Computed values

alpha-Al2O3, Cr(Al) defect, charge +2, spin 1/2, about C1 symmetry, nucleus: O with 1 Cr at 1.68 Å and 3 Al at 1.99 to 2.23 Å, 1.68 Å from the atom with the most spin | PBEsol on HSE06 geometries (remark: the sign means little, as η is near 1) | oxygen-17 quadrupole coupling constant (QCC) 1.63 MHz
monoclinic HfO2 [P2_1/c], F(O)–Ti(Hf) pair, charge -1, spin 1, on the O site with 3 Hf at a mean 2.08 Å, about C1 symmetry, nucleus: O with 3 Hf at 2.09 to 2.21 Å and 1 Ti at 2.24 Å, 2.24 Å from the atom with the most spin | r2SCAN on HSE06 geometries | oxygen-17 quadrupole coupling constant (QCC) 0.33 MHz | atomic spin population (Voronoi partitioning) 0.041 electrons
β-Ga2O3, Mg(Ga)–Ga(i) pair, charge +1, spin 1/2, on the Ga site with 6 O at a mean 2.00 Å, about C1 symmetry, nucleus: O with 4 Ga at 1.91 to 2.19 Å, 2.92 Å from the atom with the most spin | r2SCAN on HSE06 geometries (remark: this charge is never the stable one) | oxygen-17 quadrupole coupling constant (QCC) -2.64 MHz | atomic spin population (Voronoi partitioning) 0.066 electrons
monoclinic ZrO2 [P21/c], Be on Zr's site, charge -1, spin 1/2, about C1 symmetry, nucleus: O with 3 Zr at 2.06 to 2.12 Å, 2.86 Å from the atom with the most spin | r2SCAN on HSE06 geometries (remark: this charge is never the stable one) | oxygen-17 quadrupole coupling constant (QCC) -0.87 MHz | atomic spin population (Voronoi partitioning) 0.016 electrons
HfZrO4 [Pc], Sr on Hf's site next to a vacancy of O, polar orthorhombic phase, Hf and Zr in alternate (001) planes, charge -1, spin 1/2, on the O site with 2 Hf and 1 Zr at a mean 2.11 Å, about C1 symmetry, nucleus: O with 2 Hf at 2.09 to 2.33 Å and 2 Zr at 2.16 to 2.24 Å, 2.24 Å from the atom with the most spin | r2SCAN on HSE06 geometries (remark: the sign means little, as η is near 1) | oxygen-17 quadrupole coupling constant (QCC) -1.06 MHz
argutite (GeO2), Sc(Ge) defect, charge 0, spin 1/2, about Cs symmetry, nucleus: O with 2 Ge at 1.82 to 1.84 Å and 1 Sc at 2.02 Å, 2.86 Å from the atom with the most spin, mean of 2 alike | PBEsol on HSE06 geometries (remark: the sign means little, as η is near 1) | oxygen-17 quadrupole coupling constant (QCC) 5.34 MHz
MgO [Fm-3m], Ga on Mg's site next to a vacancy of Mg, charge +1, spin 1, about C2v symmetry, nucleus: O with 5 Mg at 2.02 to 2.06 Å, 3.06 Å from the atom with the most spin, mean of 2 alike | r2SCAN on HSE06 geometries | oxygen-17 quadrupole coupling constant (QCC) -0.66 MHz | atomic spin population (Voronoi partitioning) 0.102 electrons
rutile (TiO2), Ru(Ti) defect, charge +1, spin 3/2, about D2h symmetry, nucleus: O with 1 Ru at 1.96 Å and 2 Ti at 1.99 Å, 1.96 Å from the atom with the most spin, mean of 2 alike | r2SCAN on HSE06 geometries | oxygen-17 quadrupole coupling constant (QCC) -4.00 MHz | atomic spin population (Voronoi partitioning) 0.089 electrons